[r2SCAN meta-GGA] Ga6Sc5Ca (C2/m, #12): imaginary part of the interband dielectric function at 3 eV = 15, imaginary part of the interband dielectric function at 5 eV = 8.7
[r2SCAN meta-GGA] AuPd2Mg (Fm-3m, #225): imaginary part of the interband dielectric function at 0.5 eV = 28, imaginary part of the interband dielectric function at 0.75 eV = 47, imaginary part of the interband dielectric function at 1 eV = 37, imaginary part of the interband dielectric function at 1.25 eV = 24, imaginary part of the interband dielectric function at 1.5 eV = 26, imaginary part of the interband dielectric function at 2 eV = 13
[r2SCAN meta-GGA] SnPt4Sr2As3 (P-4m2, #115): imaginary part of the interband dielectric function at 3 eV = 7.9, imaginary part of the interband dielectric function at 5 eV = 6.9
[r2SCAN+rVV10] V2PdSe2S4 (C2/m, #12): imaginary part of the interband dielectric function at 0.5 eV = 9.8, imaginary part of the interband dielectric function at 0.75 eV = 15, imaginary part of the interband dielectric function at 1 eV = 12, imaginary part of the interband dielectric function at 1.25 eV = 8.1, imaginary part of the interband dielectric function at 1.5 eV = 10, imaginary part of the interband dielectric function at 2 eV = 13
[r2SCAN meta-GGA] PdIrTi (Cmcm, #63): imaginary part of the interband dielectric function at 0.5 eV = 38, imaginary part of the interband dielectric function at 0.75 eV = 41, imaginary part of the interband dielectric function at 1 eV = 45, imaginary part of the interband dielectric function at 1.25 eV = 34, imaginary part of the interband dielectric function at 1.5 eV = 28, imaginary part of the interband dielectric function at 2 eV = 33
[r2SCAN meta-GGA] SrPdCu2Ga (Imm2): imaginary part of the interband dielectric function at 0.5 eV = 61, imaginary part of the interband dielectric function at 0.75 eV = 47, imaginary part of the interband dielectric function at 1 eV = 42, imaginary part of the interband dielectric function at 1.25 eV = 28, imaginary part of the interband dielectric function at 1.5 eV = 15, imaginary part of the interband dielectric function at 2 eV = 11
[r2SCAN meta-GGA] Ga2CaSr2 (R-3m, #166): imaginary part of the interband dielectric function at 3 eV = 11, imaginary part of the interband dielectric function at 5 eV = 4.3
[r2SCAN meta-GGA] PdMgTe (F-43m, #216): imaginary part of the interband dielectric function at 0.5 eV = 10, imaginary part of the interband dielectric function at 0.75 eV = 7.3, imaginary part of the interband dielectric function at 1 eV = 5.9, imaginary part of the interband dielectric function at 1.25 eV = 5.9, imaginary part of the interband dielectric function at 1.5 eV = 6.1, imaginary part of the interband dielectric function at 2 eV = 6.2